When B2 AgMg (Pm-3m, no. 221) is calculated with optB88-vdW, the Debye temperature from elastic wave velocities is 274.4 K.
When ZrSiO4 (I4_1/amd, no. 141) is calculated with GGA-PBE, the hole conductivity effective mass (directional harmonic mean) is 2.447 m0.
When Ag2ZnLa3 (P-3m1, no. 164) is calculated with r²SCAN, the E_f is -0.29 eV atom⁻¹.
When half-Heusler NiTiSb is calculated with GGA-PBEsol, the near-Fermi-level density of states (DOS, window half-width ≈ 0.2 eV) is 1.203 states/eV per atom, the mean magnitude of the group velocity on the Fermi surface is 2.328 10⁵ m/s, the Voigt–Reuss–Hill shear modulus is 63.80 GPa, the isotropic Young's modulus in the Voigt–Reuss–Hill (VRH) scheme is 166.1 GPa, the elastic constant C11 is 226.6 GPa and the elastic constant C12 is 96.29 GPa.